CoCuAl in F-43m, +1.5% biaxial strain in the (111) plane
functional: SCAN
remark: doubtful: the cells may be in different spin or electronic states, so their differences needn't come from the stated change
density of states within about 0.2 eV of the Fermi level: 0.581 states/eV per atom
mean Fermi velocity: 6.610 10⁵ m/s
spin polarisation near the Fermi level: -31.14 %
largest spin moment on one atom: 1.615 μB